Calculated properties

| Compound | System | Functional | Remark | Result |
|---|---|---|---|---|
| hydroxylated monoclinic HfO2(-111), with 2.3 terminal OH and 2.3 bridging OH per nm² | O atom (in C12H27HfO3; bonded to C and Hf) of the adsorbed product of the step O-H* + Hf(OtBu)4 → O-Hf(OtBu)3* + tBuOH, coverage 0.76 per nm² | HSE06 ΔSCF on r²SCAN+rVV10 geometries | its lab check passed, but had no case like this; the product may have lower forms | O 1s BE (vs. E_vac of the adsorbate-free surface, one-point calibration to experiment) 536.14 eV; O 1s core-level shift with respect to the substrate line 0.94 eV |
| α-cristobalite SiO2 (101) with silanol number α_OH = 4.9 nm⁻² (single silanols) | O atom (in Cl2HMoO2; bonded to H and Mo; donating an H bond to O) of the adsorbed product of the step O-MoOCl3* + H2O → O-MoOCl2(OH)* + HCl (earlier: MoOCl4 binds at O-H and loses Cl as HCl), adsorbed at an areal density of 0.61/nm² | HSE06 ΔSCF on r²SCAN+rVV10 geometries | its lab check passed, but had no case like this; the product may have lower forms | O 1s BE (vs. E_vac of the adsorbate-free surface, one-point calibration to experiment) 537.53 eV; O 1s core-level shift with respect to the substrate line -0.43 eV |
| amorphous Al2O3 with 7.2 OH per nm² | surface O atom (bonded to H and Al, and to Si of the adsorbate; 0.1 Å below the adsorbate-free surface's top heavy atom) beside intact adsorbed Si2Cl6, coverage 0.90 per nm² | r²SCAN ΔSCF on r²SCAN+rVV10 geometries | its lab check passed, but had no case like this; one small patch, and a learned potential made the glass; the surface is metastable, as it has a lower form; a bond of the surface opens | O 1s BE (vs. E_vac of the adsorbate-free surface, one-point calibration to experiment) 538.75 eV; O 1s core-level shift with respect to the substrate line 2.72 eV; ΔBE_initial(O 1s) vs. substrate peak 2.25 eV; O 1s final-state shift vs. the substrate line 0.47 eV |